Calculated properties

reaction Ru(CH2CHCH2)2(cod)* + O* → Ru(CH2CHCH2)2* + cyclo[CH(O)CH2CH2CHCHCH2CH2CH]* on Ru(0001) precovered with 7.5 O per nm², 1.59 nm² cell, cod: 1,5-cyclooctadiene by optB88-vdW//rev-vdW-DF2 (remark: the same calculation in rev-vdW-DF2 missed its lab check on clean surfaces' barriers; only an estimate, as no saddle converged; the clean surface's cell may differ in width; the clean surface's value is doubtful) => transition-state energy relative to that on the clean surface, both referenced to the gas phase 2.35 eV